Computed values

r²SCAN run on ScTaRu2 (Pmma) finished: absorption cross section per particle volume (C_abs/V) for a small sphere immersed in water, 400 to 700 nm = 9.0 μm²/μm³, absorption cross section per particle volume (C_abs/V) for a small sphere immersed in water, 700 to 1350 nm = 3.7 μm²/μm³
HSE run on AuNaO₂ (Cmcm) finished: calculated minimum direct energy gap = 3.37 eV, calculated Eg^SOC = 2.87 eV, calculated direct band gap with SOC = 3.42 eV
r²SCAN+rVV10 run on PbS₆Sr₂U (R3) finished: mean Bader charge on strontium atoms = 1.57 e, mean Bader charge on lead atoms = 1.12 e, mean Bader charge on uranium atoms = 2.19 e, mean Bader charge on sulfur atoms = -1.08 e
r²SCAN run on NiPtY₂ (Pmc2₁) finished: DOS(EF) (with SOC) = 0.64 per eV per atom, atomization energy per atom with SOC = 5.33 eV atom⁻¹